DFT results

r²SCAN+rVV10//rev-vdW-DF2 gives the reaction CH2CHC(O)CHC* → CHCHC(O)CHC* + H* on Ru(0001) (remark: the same calculation in rev-vdW-DF2 missed its lab check) a transition-state energy relative to the adsorbed reactant of 0.43 eV. RPBE//rev-vdW-DF2 gives the reaction MoOI* → MoI* + O* on Mo(111) a transition-state energy relative to the adsorbed reactant of 0.76 eV.